bare TiN(100), MoCl5 adsorbed on a full inhibitor layer of p-toluidine (bound by toluidine → C7H8N* + ½ H2; 5.6 per nm²), less one molecule per cell,, 1.78 nm² cell; transition-state theory on optB88-vdW//r2SCAN+rVV10 (remark: not checked against measurements; each molecule is taken to wait as the bound ion; the adsorbed precursor is ionized, so this holds only at about one per cell; with estimated vibrations); Arrhenius activation energy of molecular desorption at 400 °C 1.21 eV; log10 of the first-order rate constant for molecular desorption in s⁻¹ at 250 °C 5.2; log10 of the first-order rate constant for molecular desorption in s⁻¹ at 400 °C 7.8; log10 of the first-order rate constant for molecular desorption in s⁻¹ at 550 °C 9.4
amorphous HfO2 with 6.7×10¹⁴ OH/cm², reaction SiH3Cl → SiH3* + Cl*, supercell area 1.19 nm², p_gas = 10 Pa; transition-state theory on HSE06-D3(BJ)//r2SCAN+rVV10 (remark: r2SCAN+rVV10 missed its lab check on sticking probabilities; a lower path may exist; an adduct forms first, over the path's highest saddle; one patch of a glass that a learned potential made; other bonds change too; the product can fall back, so it assumes a further step that takes 1 s); log10 of net reaction events per site per second at 150 °C, disregarding competing reactions 4.4; log10 of net reaction events per site per second at 250 °C, disregarding competing reactions 2.2; log10 of net reaction events per site per second at 350 °C, disregarding competing reactions -0.2; log10 of net reaction events per site per second at 450 °C, disregarding competing reactions -1.9
amorphous SiO2 with 4.1 OH per nm², carrying the product of O-H* + CoCp2 → O-Co(C5H5)* + CpH, reaction Co(C5H5)* + H2 → CoH(C5H5)* + H* (with that H on an atom that held the fragment), 1.45 nm² cell; r2SCAN+rVV10 (remark: not checked against measurements; one patch of a glass that a learned potential made; the precursor's own reaction is doubtful; the slab has a lower form); ΔE, separated reactants → adsorbed products 0.28 eV